| Compound | Case | Theory | Remark | d(Si–Cl), shorter of the two new bonds, product [Å] | r(Si-Cl), longer new bond, product [Å] |
|---|---|---|---|---|---|
| chlorine-passivated Si(100)-2×1 surface with one chlorine atom on each dimer atom | etch step (*Ge)(*Si)SiCl2 + Cl2(g) → (*Ge)SiCl3 + *SiCl (Cl2 breaking the Si-Si back bond; once the site has reacted with 1 Cl2; Ge in place of one of the site's Si neighbours), 1.18 nm² cell | r2SCAN+rVV10 | includes the strain of a crowded layer | 2.03 | 2.13 |